DFT results

Compound	Theory	Remark	Activation energy (E_a) relative to the adsorbed reactant state [eV]
HCO_ads → CH_ads + O_ads on silicon-terminated NiSi₂(111)	RPBE//rev-vdW-DF2	-	1.28
formation of (CH₃)₃CN* and H* from (CH₃)₃CNH* on the Mo/N-terminated β-Mo₂N(001) slab	rev-vdW-DF2	this method missed its lab check	0.98